compound & system & method & remark & optical permittivity along a & optical permittivity along b & optical permittivity along c \\
\hline
rutile TiO$_2$ & (101) film at -0.5% biaxial strain, space group P21/c, the ideal rutile cell's axes & LDA & the same calculation in PBEsol on the r2SCAN+rVV10 structure missed its lab check & 7.48 & 7.46 & 8.84 \\